Simulation summary

PBEsol + Landauer transport gives the W(110)–Rh(111) contact (bcc W, fcc Rh) (from bottom to top, interface supercell of 5:6 surface cells, strain no more than 1.9%, close-packed rows 19° off those of the crystal before) (remark: the same calculation in r2SCAN missed its lab check; an idealized interface; a lower structure may exist) an ASR (area-specific resistance) of 1.37 fΩ m², an average reflection probability R for electrons incident from the lower W side of 47.1 %, a mean reflection coefficient for electrons arriving from the top Rh layer of 79.4 % and a Landauer conductance per unit area of 0.4604 ×10¹⁵ S/m².

LAK + Landauer transport predicts that the MnP-type NiSi(010) / 7 C atoms per nm² / MnP-type NiSi(010) junction (listed from the bottom up, close-packed rows parallel) (remark: the same calculation in r2SCAN missed its lab check on sharp joins of pure metals; an idealized interface; a lower structure may exist) has an ASR (area-specific resistance) of 3.22 fΩ m², a ⟨R⟩, average electron reflection probability of 64.1 % and a Landauer conductance per unit area of 0.1992 ×10¹⁵ S/m².

LAK + Landauer transport gives the (11-25)[1-100] symmetric tilt grain boundary in hcp Ru (remark: the same calculation in r2SCAN missed its lab check) an ASR (area-specific resistance) of 0.643 fΩ m², a ⟨R⟩, average electron reflection probability of 53.2 % and a Landauer conductance per unit area of 0.8279 ×10¹⁵ S/m².

PBEsol + Landauer transport predicts that the C11b MoSi2(110) / about 10 Å of melt-quenched TiN / C11b MoSi2(110) junction (min. energy over 3 small samples, stack read from bottom to top, orientation relationship: close-packed rows parallel) (remark: the same calculation in r2SCAN missed its lab check on sharp joins of pure metals; a learned potential made the glass; sensitive to the cell, as the crystal has few channels) has an ASR (area-specific resistance) of 18.7 fΩ m², a ⟨R⟩, average electron reflection probability of 69.6 % and a Landauer conductance per unit area of 0.03718 ×10¹⁵ S/m².

LAK + Landauer transport gives the Σ9 (111)/(-1-15)[1-10] asymmetric tilt grain boundary in CsCl-type RuAl (remark: the same calculation in r2SCAN missed its lab check on pure metals' clean boundaries) an ASR (area-specific resistance) of 1.51 fΩ m², a mean electron reflection probability for incidence from the (111) grain of 68.0 %, a mean electron reflection probability for incidence from the (-1-15) grain of 65.6 % and a Landauer conductance per unit area of 0.4437 ×10¹⁵ S/m².

LAK + Landauer transport predicts that the (115)[1-10] symmetric tilt grain boundary in C11b WSi2 (remark: the same calculation in r2SCAN missed its lab check on pure metals' clean boundaries; sensitive to the cell, as the crystal has few channels) has an ASR (area-specific resistance) of 6.81 fΩ m², a ⟨R⟩, average electron reflection probability of 49.8 % and a Landauer conductance per unit area of 0.07306 ×10¹⁵ S/m².

PBEsol+SOC + Landauer transport gives Au (fcc) GB Σ9 (111)/(-1-15) (asymmetric tilt about [1-10]) (remark: the same calculation in r2SCAN missed its lab check) an ASR (area-specific resistance) of 0.296 fΩ m², a mean electron reflection probability for incidence from the (111) grain of 18.5 %, a mean electron reflection probability for incidence from the (-1-15) grain of 22.0 % and a Landauer conductance per unit area of 0.6843 ×10¹⁵ S/m².

r2SCAN + Landauer transport gives the (21-33) twin boundary in hexagonal close-packed zirconium (remark: this method missed its lab check; may depend on the cell's size) an ASR (area-specific resistance) of 2.58 fΩ m², a ⟨R⟩, average electron reflection probability of 57.0 % and a Landauer conductance per unit area of 0.2210 ×10¹⁵ S/m².

PBEsol + Landauer transport predicts that the Ru(0001)/Ir(111) interface (hcp/fcc) (listed from the bottom up, strained by up to 0.3%, each crystal's close-packed rows turned from the last one's by 22°) (remark: the same calculation in r2SCAN missed its lab check; an idealized interface) has an ASR (area-specific resistance) of 0.658 fΩ m², an average reflection probability R for electrons incident from the lower Ru side of 50.7 %, a mean reflection coefficient for electrons arriving from the top Ir layer of 57.3 % and a Landauer conductance per unit area of 0.8209 ×10¹⁵ S/m².

r2SCAN + Landauer transport predicts that the Σ29 (423)[11-2] symmetric tilt grain boundary in fluorite NiSi2 (remark: this method missed its lab check on pure metals' clean boundaries) has an ASR (area-specific resistance) of 3.28 fΩ m², a ⟨R⟩, average electron reflection probability of 64.9 % and a Landauer conductance per unit area of 0.1977 ×10¹⁵ S/m².

PBEsol+SOC + Landauer transport predicts that the Σ89 (994)[1-10] symmetric tilt grain boundary in bcc W (remark: the same calculation in r2SCAN missed its lab check) has an ASR (area-specific resistance) of 1.47 fΩ m², a ⟨R⟩, average electron reflection probability of 53.3 % and a Landauer conductance per unit area of 0.3633 ×10¹⁵ S/m².

r2SCAN + Landauer transport gives F at the asymmetric 52.2° grain boundary (3 -4 0)/(2 -11 10) (Σ75) in fcc Cu (lowest arrangement found, 2.09 solute atoms per nm²) (remark: this method missed its lab check on pure metals' clean boundaries) an ASR (area-specific resistance) of 0.336 fΩ m², a ⟨R⟩, average electron reflection probability of 28.2 % and a Landauer conductance per unit area of 0.8391 ×10¹⁵ S/m².

r2SCAN + Landauer transport gives the Σ43 (335)[1-10] symmetric tilt grain boundary in fcc Al (remark: this method missed its lab check) an ASR (area-specific resistance) of 0.345 fΩ m², a ⟨R⟩, average electron reflection probability of 32.7 % and a Landauer conductance per unit area of 0.9460 ×10¹⁵ S/m².

LAK + Landauer transport predicts that the MnP-type PtSi(010) / N-terminated rock-salt TiN(111) (7 atomic planes) / MnP-type PtSi(010) junction (written from the bottom layer up, lattice-matched with 3:13:3 surface cells, strains up to 2.8%, close-packed rows misoriented by 1° at the lower interface and 1° at the upper) (remark: the same calculation in r2SCAN missed its lab check on sharp joins of pure metals; an idealized interface; a lower structure may exist) has an ASR (area-specific resistance) of 7.72 fΩ m², a ⟨R⟩, average electron reflection probability of 76.7 % and a Landauer conductance per unit area of 0.09932 ×10¹⁵ S/m².

PBEsol+SOC + Landauer transport gives the Σ49 (853)[-111] symmetric tilt grain boundary in fcc Ir (remark: the same calculation in r2SCAN missed its lab check) an ASR (area-specific resistance) of 0.691 fΩ m², a ⟨R⟩, average electron reflection probability of 56.9 % and a Landauer conductance per unit area of 0.8229 ×10¹⁵ S/m².

r2SCAN + Landauer transport gives the Σ51 (551)[1-10] symmetric tilt grain boundary in rock-salt HfN (remark: this method missed its lab check on pure metals' clean boundaries; a lower structure may exist; may not be converged) an ASR (area-specific resistance) of 0.852 fΩ m², a ⟨R⟩, average electron reflection probability of 49.6 % and a Landauer conductance per unit area of 0.5824 ×10¹⁵ S/m².